DFT results

Within rev-vdW-DF2//r2SCAN+rVV10, the reaction Co(C5H5)* + H2 → CoH* + CpH on TiN(111), with a full layer of O in the places of the next N, and H on one O in three, carrying the product of O-H* + CoCp2 → O-Co(C5H5)* + CpH (0.93 nm² cell) (remark: not checked against measurements; the precursor's own reaction is doubtful; the reference surface isn't in its lowest form) is found to have a transition-state energy relative to the adsorbed state of 0.52 eV, a transition-state energy relative to the separated reactants of 0.40 eV, a largest E$_a$ from a path minimum of 0.70 eV, an energy change of reaction from isolated reactants to adsorbed products of 0.12 eV, a net reaction energy with reactants and products at infinite separation of 2.04 eV and a net reaction energy with reactants and products at infinite separation and the surface annealed of 1.82 eV.